Simulation summary

ordered Ga<sub>0.5</sub>Al<sub>0.5</sub>Sb [P3m1, No. 156]; LDA; mean atomic volume 28.1 Å³ per atom